First-principles data

Compound & Symmetry & Method & Result \\
\hline
potassium promethium plutonium oxide (K$_2$PmPuO$_6$) & #225 & DFT-r2SCAN & DOS effective mass m$_d$* of the conduction band 19 m_0; effective DOS N$_c$ (T = 300 K) 2e+21 per cm³; energy distance to the next-lowest conduction band with the same spin orientation 0.00 eV; m$_h$* 4.0 m_0; valence-band density-of-states effective mass 24 m_0; N$_V$ (300 K) 2.9e+21 per cm³ \\
LiBa2UTe5 & Cmc21 & r²SCAN+rVV10 & nearest-neighbour Li–Te distance 2.68 angstrom; nearest-neighbour U–Te distance 2.90 angstrom; nearest-neighbour Ba–Te distance 3.36 angstrom \\
Sr2YPaN4 & P2/m & DFT-r2SCAN & avg. Bader charge (Sr) 1.43 e; avg. Bader charge (Y) 2.00 e; avg. Bader charge (Pa) 2.47 e; avg. Bader charge (N) -1.83 e \\
copper zinc oxide (Cu$_2$ZnO$_4$) & #2 & r²SCAN + spin-orbit coupling & magnitude of the valence-band spin splitting 0.00 meV; VB spin-splitting coefficient α 0.00 eV Å; conduction-electron spin splitting 0.00 meV; conduction-band spin-splitting coefficient α 0.00 eV Å \\
francium copper plutonium sulfide (FrCuPuS$_3$) & #63 & r²SCAN+rVV10 & Cu 3d orbital occupancy per atom 9.6; normalized first moment of the occupied Cu 3d projected density of states about the VBM -2.16 eV; Pu 6d orbital occupancy per atom 2.5; Pu 5f orbital occupancy per atom 5.1; normalized first moment of the occupied Pu 5f projected density of states about the VBM -1.42 eV; S 3p orbital occupancy per atom 4.7 \\
Zn-Sn-Bi compound ZnSnBi$_2$ & #122 & r²SCAN+rVV10 & modulus of rigidity (G) 19.2 GPa; tensile modulus 50.0 GPa; Poisson's ratio ν 0.30; density ρ 7.34 g/cc; hydrostatic bulk modulus 42.2 GPa; universal anisotropy factor A$_U$ 0.73 \\
potassium lithium niobium fluoride (K$_3$Li$_2$NbF$_9$) & #164 & DFT-r2SCAN & average volume per atom 13.7 Å3/atom \\
Rb2LiAsI6 & I4 & r²SCAN+rVV10 & nearest-neighbour Li–I distance 2.74 angstrom; nearest-neighbour As–I distance 2.76 angstrom; nearest-neighbour Rb–I distance 3.73 angstrom \\
Ba2Ag3Te4 & Cmce & r²SCAN+rVV10 & electronic density of states N(E$_F$) with SO coupling 0.07 per eV per atom \\
Sb$_3$O$_2$F$_5$ & #13 & r²SCAN + spin-orbit coupling & magnitude of the valence-band spin splitting 0.00 meV; VB spin-splitting coefficient α 0.00 eV Å; conduction-electron spin splitting 0.00 meV; conduction-band spin-splitting coefficient α 0.00 eV Å \\
Hf-Zr-Pd compound HfZr$_2$Pd$_2$ & #127 & DFT-r2SCAN & real permittivity ε′ at 633 nm -6.6; imaginary permittivity ε″ at 633 nm 19 \\
La-Ti-In compound La$_3$TiIn$_{12}$ & #123 & DFT-r2SCAN & La 5d orbital occupancy per atom 2.5; band center ε_5d − E$_F$ of occupied La states -2.10 eV; La 4f orbital occupancy per atom 0.1; band center ε_4f − E$_F$ of occupied La states -1.12 eV; Ti 3d orbital occupancy per atom 2.9; band center ε_3d − E$_F$ of occupied Ti states -1.23 eV \\